Computed values

r²SCAN run on NaY(PO4)F (C2/m) finished: 4d orbital population per Y atom (occupied states) = 1.1, DOS-weighted average of E − E_VBM over occupied Y 4d states = -3.35 eV, 3p orbital population per P atom (occupied states) = 1.0, DOS-weighted average of E − E_VBM over occupied P 3p states = -4.73 eV, 2p orbital population per O atom (occupied states) = 5.0, DOS-weighted average of E − E_VBM over occupied O 2p states = -2.34 eV
r²SCAN run on Zr6C2O (Pnnm) finished: 4d orbital population per Zr atom (occupied states) = 2.9, band center ε_4d − E_F of occupied Zr states = -1.94 eV, 2p orbital population per C atom (occupied states) = 3.3, band center ε_2p − E_F of occupied C states = -3.27 eV, 2p orbital population per O atom (occupied states) = 4.8, band center ε_2p − E_F of occupied O states = -6.88 eV
r²SCAN run on BaMg2PtGa (P4/mmm) finished: 5p orbital population per Ba atom (occupied states) = 6.0, band center ε_5p − E_F of occupied Ba states = -14.34 eV, 5d orbital population per Pt atom (occupied states) = 9.3, band center ε_5d − E_F of occupied Pt states = -4.05 eV, 4s orbital population per Ga atom (occupied states) = 1.5, band center ε_4s − E_F of occupied Ga states = -6.54 eV
r²SCAN+rVV10 run on Cs2KMg2Br7 (I4/mmm) finished: 5p orbital population per Cs atom (occupied states) = 6.0, DOS-weighted average of E − E_VBM over occupied Cs 5p states = -6.70 eV, 3p orbital population per K atom (occupied states) = 6.0, DOS-weighted average of E − E_VBM over occupied K 3p states = -12.27 eV, 4p orbital population per Br atom (occupied states) = 5.8, DOS-weighted average of E − E_VBM over occupied Br 4p states = -1.34 eV
r²SCAN run on RhTi6N4 (Cmcm) finished: 4d orbital population per Rh atom (occupied states) = 8.3, band center ε_4d − E_F of occupied Rh states = -3.38 eV, 3d orbital population per Ti atom (occupied states) = 2.6, band center ε_3d − E_F of occupied Ti states = -3.05 eV, 2p orbital population per N atom (occupied states) = 4.2, band center ε_2p − E_F of occupied N states = -5.45 eV
r²SCAN run on Tutton's salt K2Zn(SO4)2·6H2O finished: 3p orbital population per K atom (occupied states) = 6.0, DOS-weighted average of E − E_VBM over occupied K 3p states = -10.98 eV, 3d orbital population per Zn atom (occupied states) = 10, DOS-weighted average of E − E_VBM over occupied Zn 3d states = -3.33 eV, 1s orbital population per H atom (occupied states) = 0.4, DOS-weighted average of E − E_VBM over occupied H 1s states = -6.86 eV
r²SCAN run on La2YRhPd2Sn3 (Amm2) finished: 4d orbital population per Rh atom (occupied states) = 8.4, band center ε_4d − E_F of occupied Rh states = -2.35 eV, 4d orbital population per Pd atom (occupied states) = 9.3, band center ε_4d − E_F of occupied Pd states = -3.36 eV, 5s orbital population per Sn atom (occupied states) = 1.3, band center ε_5s − E_F of occupied Sn states = -7.49 eV
r²SCAN run on mayenite electride (Ca6Al7O16) finished: 3p orbital population per Al atom (occupied states) = 0.7, band center ε_3p − E_F of occupied Al states = -7.52 eV, 2p orbital population per O atom (occupied states) = 5.3, band center ε_2p − E_F of occupied O states = -6.56 eV
r²SCAN+rVV10 run on C24H16Cl2CuN2O4 (P-1) finished: 2p orbital population per C atom (occupied states) = 2.6, DOS-weighted average of E − E_VBM over occupied C 2p states = -5.18 eV, 2p orbital population per O atom (occupied states) = 4.7, DOS-weighted average of E − E_VBM over occupied O 2p states = -3.36 eV, 3p orbital population per Cl atom (occupied states) = 5.1, DOS-weighted average of E − E_VBM over occupied Cl 3p states = -3.56 eV
r²SCAN+rVV10 run on NaCl-type PuAs finished: 6d orbital population per Pu atom (occupied states) = 2.2, 5f orbital population per Pu atom (occupied states) = 5.2, band center ε_5f − E_F of occupied Pu states = -1.06 eV, 4s orbital population per As atom (occupied states) = 1.4, band center ε_4s − E_F of occupied As states = -10.25 eV, 4p orbital population per As atom (occupied states) = 3.5
r²SCAN+rVV10 run on Sr8As5P (I-4) finished: 4s orbital population per As atom (occupied states) = 1.8, band center ε_4s − E_F of occupied As states = -9.07 eV, 4p orbital population per As atom (occupied states) = 4.8, band center ε_4p − E_F of occupied As states = -0.91 eV, 3p orbital population per P atom (occupied states) = 4.8, band center ε_3p − E_F of occupied P states = -0.88 eV
r²SCAN run on Sc2Pd2Au (C2/c) finished: 3d orbital population per Sc atom (occupied states) = 1.8, band center ε_3d − E_F of occupied Sc states = -2.48 eV, 4d orbital population per Pd atom (occupied states) = 9.3, band center ε_4d − E_F of occupied Pd states = -3.37 eV, 5d orbital population per Au atom (occupied states) = 9.6, band center ε_5d − E_F of occupied Au states = -5.38 eV
r²SCAN run on Sr3(BO3)2 (C2/m) finished: 2p orbital population per B atom (occupied states) = 1.1, DOS-weighted average of E − E_VBM over occupied B 2p states = -4.17 eV, 2p orbital population per O atom (occupied states) = 5.1, DOS-weighted average of E − E_VBM over occupied O 2p states = -2.47 eV
r²SCAN run on Sr3InAlSn2 (Imm2) finished: 5s orbital population per Sn atom (occupied states) = 1.5, band center ε_5s − E_F of occupied Sn states = -7.38 eV, 5p orbital population per Sn atom (occupied states) = 3.7, band center ε_5p − E_F of occupied Sn states = -1.93 eV
r²SCAN run on KIr2F11 (I4/mcm) finished: 3p orbital population per K atom (occupied states) = 6.0, DOS-weighted average of E − E_VBM over occupied K 3p states = -11.13 eV, 5d orbital population per Ir atom (occupied states) = 6.0, DOS-weighted average of E − E_VBM over occupied Ir 5d states = -4.70 eV, 2p orbital population per F atom (occupied states) = 5.5, DOS-weighted average of E − E_VBM over occupied F 2p states = -4.25 eV
r²SCAN run on Zr4Ru2In5 (P2/m) finished: 4d orbital population per Zr atom (occupied states) = 3.0, band center ε_4d − E_F of occupied Zr states = -2.12 eV, 4d orbital population per Ru atom (occupied states) = 7.3, band center ε_4d − E_F of occupied Ru states = -2.51 eV, 5s orbital population per In atom (occupied states) = 1.1, band center ε_5s − E_F of occupied In states = -5.77 eV
r²SCAN+rVV10 run on Nb2AsS10 (P2_12_12) finished: 4d orbital population per Nb atom (occupied states) = 4.0, DOS-weighted average of E − E_VBM over occupied Nb 4d states = -3.15 eV, 4s orbital population per As atom (occupied states) = 1.2, DOS-weighted average of E − E_VBM over occupied As 4s states = -12.88 eV, 4p orbital population per As atom (occupied states) = 2.7, 3p orbital population per S atom (occupied states) = 4.3
r²SCAN run on YSbO4 (P2_1/c) finished: 4d orbital population per Y atom (occupied states) = 1.1, DOS-weighted average of E − E_VBM over occupied Y 4d states = -2.26 eV, 5s orbital population per Sb atom (occupied states) = 0.7, DOS-weighted average of E − E_VBM over occupied Sb 5s states = -7.76 eV, 5p orbital population per Sb atom (occupied states) = 1.1, DOS-weighted average of E − E_VBM over occupied Sb 5p states = -4.36 eV
r²SCAN+rVV10 run on CaIn2SnBr6 (R3) finished: 5s orbital population per In atom (occupied states) = 2.0, DOS-weighted average of E − E_VBM over occupied In 5s states = -2.25 eV, 5p orbital population per In atom (occupied states) = 0.8, 5s orbital population per Sn atom (occupied states) = 2.0, DOS-weighted average of E − E_VBM over occupied Sn 5s states = -4.95 eV, 5p orbital population per Sn atom (occupied states) = 1.4
r²SCAN run on Y2RhSi (Amm2) finished: 4d orbital population per Y atom (occupied states) = 2.0, band center ε_4d − E_F of occupied Y states = -2.05 eV, 4d orbital population per Rh atom (occupied states) = 8.4, band center ε_4d − E_F of occupied Rh states = -2.64 eV, 3p orbital population per Si atom (occupied states) = 3.1, band center ε_3p − E_F of occupied Si states = -2.57 eV
r²SCAN run on Bi3IrO7 (Cmcm) finished: 6s orbital population per Bi atom (occupied states) = 1.8, band center ε_6s − E_F of occupied Bi states = -9.26 eV, 6p orbital population per Bi atom (occupied states) = 1.3, band center ε_6p − E_F of occupied Bi states = -4.88 eV, 5d orbital population per Ir atom (occupied states) = 6.5, band center ε_5d − E_F of occupied Ir states = -3.89 eV
r²SCAN run on CeNiAsO (P4/nmm) finished: 4s orbital population per As atom (occupied states) = 1.6, band center ε_4s − E_F of occupied As states = -11.73 eV, 4p orbital population per As atom (occupied states) = 3.8, band center ε_4p − E_F of occupied As states = -3.85 eV, 2p orbital population per O atom (occupied states) = 4.6, band center ε_2p − E_F of occupied O states = -4.67 eV
r²SCAN run on Fe2As3Se (Pm) finished: 4p orbital population per Se atom (occupied states) = 4.2, band center ε_4p − E_F of occupied Se states = -4.39 eV
r²SCAN run on Ag4Zn3In (Immm) finished: 5p orbital population per In atom (occupied states) = 2.9, band center ε_5p − E_F of occupied In states = -3.72 eV